* N1 V1 in P-6m2, vacancy-mediated Ir diffusion, at a V lattice site with a paired V vacancy, rich limits bounded by the pure elements or by spontaneously forming vacancies, no competing compounds included: optB86b-vdW on r2SCAN geometries (remark: the same calculation in r2SCAN missed its lab check; diffusion in real samples may be far faster) activation energy of diffusion with equilibrium vacancies (V-rich) 6.97 eV, activation energy of diffusion with equilibrium vacancies (N-rich) 4.23 eV
* pristine α-Al2O3(1-102), ordered monolayer of C6H6O (R-OH → RO* + H*, R = phenyl, H* on a surface anion), 2.74 molecules per square nanometre, with 2 in the computational cell: rev-vdW-DF2 (remark: this kind of calculation missed its lab check; such changes were mostly too negative) change in work function on coating (the step in the vacuum level, with no band bending) -0.39 eV
* an antiparallel bilayer of MgCl2 on GaS sliding from AbbA BaC to AbbA CbA stacking, sites lettered from the bottom, anions in capitals, strained to a common lattice: LDA (remark: not checked against measurements; the LDA lacks long-range dispersion) interlayer binding energy (in AbbA BaC stacking) 7.23 meV/Å²
* the reaction Mo(N(CH3)2)2* → Mo(CH3NCH2)(N(CH3)2)* + H* on Si-terminated Mo5Si3(110): rev-vdW-DF2 (remark: this method puts whole depositions too far uphill) reaction energy (each species adsorbed separately) -0.50 eV